DFT results

Crystal; Symmetry; Case; Functional; Remark; Result
Al(CH3)3 on CH3-precovered Rh(111) (7.0 CH3/nm²); -; 1.01 nm² cell; optB88-vdW//rev-vdW-DF2; "a rough estimate, and no saddle; the path's top lies elsewhere"; energy to press the molecule through the layer, relative to the gas 0.06 eV
aluminum antimonide (AlSb); No. 216; cleavage on the (111) plane, cut between atomic planes 2.67 Å apart, with Al outermost on one side and Sb on the other; r2SCAN meta-GGA; on a k-mesh that may miss the band edges; "computed band gap (at a rigid opening of 1.05 Å) 0.65 eV; computed band gap (at a rigid opening of 1.4 Å) 0.30 eV; computed band gap (at a rigid opening of 1.9 Å) 0.00 eV; computed band gap (at a rigid opening of 2.6 Å) 0.00 eV; computed band gap (at a rigid opening of 3.6 Å) 0.00 eV"
aluminum nitride (AlN); -; lithium–boron complex (LiAl–BAl), charge 0, spin 1, about C1 symmetry; PBEsol on HSE06 geometries; -; "net spin on all the Al atoms 0.04 electrons; net spin on all the B atoms -0.01 electrons; net spin on all the Li atoms 0.06 electrons; net spin on all the N atoms 1.91 electrons"
MgZnSe2; P-4m2; Ru on Zn's site, an ordered alloy; r2SCAN+rVV10; the spin is unsure; "unpaired electrons (charge +2) 0.0; unpaired electrons (charge +1) 1; unpaired electrons (charge 0) 4; unpaired electrons (charge -1) 3; local moment on the Ru atom (charge +1, in its PAW sphere) 0.70 μB; local moment on the Ru atom (charge 0, in its PAW sphere) 2.94 μB"